monoclinic GaAl3O6 in Cm, under uniaxial strain of -0.8% in the [001] direction by PW91 -> mean electron mass 0.34 electron masses
orthorhombic ZrP2S6 in Fdd2, (100)-plane biaxial strain: +2.4% by PBE -> mean electron mass 1.51 electron masses
monoclinic W4S3Se5 in Cm by GFN1-xTB (tight binding) (remark: doubtful) -> mean electron mass 0.61 electron masses
monoclinic In5AlP6 in Pm by PBE -> mean electron mass 0.07 electron masses
rhombohedral germanium carbide (GeC) in R-3m, 1.5 GPa by LDA -> mean electron mass 0.28 electron masses
orthorhombic Pb3Se2Te in Immm by LDA (remark: doubtful) -> mean electron mass 0.13 electron masses
trigonal MgZn3Se2Te2 in P3m1, (0001)-plane biaxial strain: +0.8% by AM05 -> mean electron mass 0.13 electron masses
In3GaTeSe3 in Pm, -2.25% biaxial strain in the (001) plane, other dimensions held by r2SCAN+D3(BJ) -> mean electron mass 0.14 electron masses
orthorhombic BiLaO3 in Pmm2 by WC -> mean electron mass 0.38 electron masses
FeGa3 in P42/mnm, +2.4% biaxial strain in the (001) plane by LDA -> mean electron mass 1.06 electron masses
tetragonal LiAgGa2S4 in I-42m, (001)-plane biaxial strain: +2.4% by PBEsol (remark: doubtful: the differences between the cells may be largely numerical noise or rounding) -> mean electron mass 0.22 electron masses
Bi2SeTe2, nanosheet by PBE -> mean electron mass 0.10 electron masses
orthorhombic hafnium germanate (HfGeO4) in P21212 by PBEsol -> mean electron mass 0.44 electron masses
hexagonal Ge3Si3N8 in P-6, (0001)-plane biaxial strain: +3.6% by LDA -> mean electron mass 0.34 electron masses
rhombohedral SrAl2ZrO6 in R32 by PBEsol (remark: doubtful) -> mean electron mass 1.77 electron masses
orthorhombic W3MoSe8 in Pmm2, under uniaxial strain of +2.4% in the [010] direction by PBE+D3(BJ) (remark: doubtful) -> mean electron mass 0.75 electron masses
cubic Ge5SiN8 in F-43m, (001)-plane biaxial strain: -3%, cell clamped out of plane by PBEsol -> mean electron mass 0.35 electron masses
YLuSi2O7 in C2, +1.6% uniaxial strain along [001], other dimensions held by PBE -> mean electron mass 0.49 electron masses
tetragonal Ba2ZrTiO6 in P4/mmm, (001)-plane biaxial strain: +1.2% by PBE (remark: doubtful: the result may have an error that comes from the set-up or the analysis) -> mean electron mass 0.60 electron masses
orthorhombic Sr2TiPbO6 in Amm2 by mBJ -> mean electron mass 0.47 electron masses
trigonal CaIn2Si2O8 in P-3c1 by vdW-DF-cx -> mean electron mass 0.46 electron masses
monoclinic Sn2Ge3SiN8 in Pm, (001)-plane biaxial strain: +2% by PBE -> mean electron mass 0.20 electron masses
stannous sulfide (SnS), nanosheet by PBEsol (remark: doubtful) -> mean electron mass 0.14 electron masses
PbMg2I6 in R3m, -2.4% uniaxial strain along [0001] by PBE+D3(BJ) -> mean electron mass 0.56 electron masses
MgCd4Zn3O8 in Pm, -1.2% uniaxial strain along [001] by r2SCAN -> mean electron mass 0.15 electron masses
In3B2N5 in R3m by r2SCAN+SOC -> mean electron mass 0.11 electron masses
NaBiZr2O6 in P4/mmm, on the lattice of NaBiTi2O6 by PBEsol -> mean electron mass 0.39 electron masses
rhombohedral moly disulfide, (0001)-plane biaxial strain: -0.5% by non-SCC DFTB+LJ (tight binding) -> mean electron mass 0.92 electron masses [experiment: MoS2 (P63/mmc): electron mass = 0.85 m_e (approximate, electron-doped surface layer, density of order 1e13 cm-2, ARPES)]
cubic dicopper selenide (Cu2Se) in Pn-3m, 4.5 GPa by PBEsol -> mean electron mass 0.23 electron masses
w-boron nitride, (11-20)-plane biaxial strain: +1.6%, cell clamped out of plane by GLLB-SC -> mean electron mass 0.43 electron masses
titanium(IV) oxide(B) in C2/m by PBEsol -> mean electron mass 2.00 electron masses [experiment: TiO2 (anatase, I41/amd): electron mass = 1 m_e (approximate)]
orthorhombic ScPb2TaO6 in Pmm2, (001)-plane biaxial strain: +1% by PBEsol -> mean electron mass 0.31 electron masses